Computed values

Pb2Sn2Se3Te (Amm2) by DFT (LDA) -> volume per atom 26.8 Å3/atom
CrMn₂C (No. 63), neutral Mn vacancy, 24-atom cell by revTPSS -> electronic density of states near the Fermi level (within about 0.4 eV) 0.982 states/eV per atom